Q: What does r²SCAN+rVV10 give for La,Nb:HfO2, orthorhombic Pbcn, 3.12% La + 3.12% Nb on cation sites (stress-free, one quasi-random Hf30LaNbO64 cell) (remark: not checked against measurements)?
A: The energy relative to the polar Pca21 phase is 56.0 meV per formula unit.

Q: What does B2GP-PLYP-D3(BJ)//ωB97X-D3(BJ) give for gaseous Ir(CO)(NO) (name: carbonyl(nitrosyl)iridium) (remark: not checked against measurements; spin-contaminated)?
A: The vertical electron affinity is 0.67 eV.

Task: estimate the TASK on r²SCAN geometries result for bulk SiGe (F-43m) in which 1.56% of the silicon sites are occupied by phosphorus (impurity density 3.7×10²⁰ cm⁻³) (ordered alloy, periodic array of neutral dopants, at the undoped r2SCAN lattice, no spin-orbit coupling) (remark: not checked against measurements).
Answer: shift of the valence band edge on doping (aligned at the host's cores) -0.028 eV, spectral weight kept by the valence band edge 99 %, share of the valence band edge on P 0.6 %, shift of the conduction band edge on doping (aligned at the host's cores) -0.050 eV, spectral weight kept by the conduction band edge 96 % and share of the conduction band edge on P 3.7 %

Task: estimate the DD-PBE0 on HSE06 geometries result for the (Si_Zn + Vac_Zn) complex in wurtzite zinc monoxide (space group P6_3mc, #186) (charge +2, spin 1, about Cs symmetry, nucleus: Si with 4 O at 1.62 to 1.68 Å, part of the defect, 4.85 Å from the atom with the most spin) (remark: the isotropic part lacks core polarization).
Answer: isotropic ²⁹Si hyperfine coupling a 0.10 MHz and axial ²⁹Si hyperfine coupling b (A∥ = a + 2b) -0.10 MHz